First-principles data

[r²SCAN+rVV10] HfTi2SnS8 (space group C2/m): density of states within about 0.4 eV of the Fermi energy = 0.122 states/eV per atom
[rMS-RPBEl] CaW2B6 (space group Immm), neutral B vacancy (3-fold site), 27-atom cell: density of states within about 0.4 eV of the Fermi energy = 0.305 states/eV per atom
[SCAN+rVV10] Mn2CoSn (space group F-43m), Mo substituting for Mn (next to 4 Co and 4 Mn), 1 in 16: density of states within about 0.4 eV of the Fermi energy = 0.828 states/eV per atom, spin polarization near EF = -42.34 %, net spin magnetic moment per cell = 59.8 Bohr magnetons, maximum site-projected spin moment = 3.560 Bohr magnetons
[PBEsol+U] LaCo5P3 (space group Cmcm, No. 63), Cl atom occupying a P lattice site (Cl_P) (6-fold site), 1/12 substitution: density of states within about 0.4 eV of the Fermi energy = 0.592 states/eV per atom
[rev-vdW-DF2] Au8Ag3In2 (space group Cmmm, No. 65) (remark: doubtful): density of states within about 0.4 eV of the Fermi energy = 0.308 states/eV per atom
[GGA-PBEsol] NbC (space group P63/mmc), V substituting for Nb (site 1 of 2), 1 in 24: density of states within about 0.4 eV of the Fermi energy = 0.392 states/eV per atom
[r²SCAN] Fe2AlGe (space group Fm-3m, No. 225), Co atom occupying a Fe lattice site (Co_Fe), 1/16 substitution (remark: doubtful: the cells may be in different spin or electronic states, so their differences needn't come from the stated change): density of states within about 0.4 eV of the Fermi energy = 0.750 states/eV per atom, spin polarization near EF = -1.05 %, net spin magnetic moment per cell = 0.191 Bohr magnetons, maximum site-projected spin moment = 1.270 Bohr magnetons
[DFT-LDA] Pt4Pd5Ge4 (space group P-1, No. 2), neutral Ge vacancy (V_Ge), 26-atom host supercell: density of states within about 0.4 eV of the Fermi energy = 0.439 states/eV per atom